LDA run on Ta₂ZnSn (Pmmm, orthorhombic), under biaxial strain of +1.6% in the (001) plane, other dimensions fixed finished: computed band-gap energy = 0.00 eV
r²SCAN run on ordered In₀.₂Ga₀.₈As (R3m, rhombohedral), at 8 gigapascals finished: computed band-gap energy = 1.04 eV; vs lab value: In0.2Ga0.8As (alloy, F-43m): band gap = 1.13 eV (film, 300 K, direct, epitaxial single crystal on (100) GaAs, n = 1e17 to 1e18 cm-3, electroreflectance)